Calculated properties

K2Ni3F8 (C2/m) by DFT-r2SCAN → bulk modulus 52 GPa
MgSn₂O₅ (#63) by DFT-r2SCAN → bulk modulus 153 GPa
Co₂Ni₆Cu₃ (#166) by DFT-r2SCAN → bulk modulus 206 GPa
FeCoPd₆ (#123) by DFT-r2SCAN → bulk modulus 182 GPa